Simulation summary

atomic N adsorbed on GaN(0001), with three Cl for every four top Ga atoms, coverage 0.95 per nm² / rev-vdW-DF2//r²SCAN+rVV10 (remark: not checked against measurements; the slab has an unscreened polarization field; at best metastable, as a reacted form is lower in r2SCAN+rVV10; a bond of the surface opens) / adsorption energy E_ads (negative = exothermic) -1.95 eV / adsorption energy relative to ½ N₂ 3.21 eV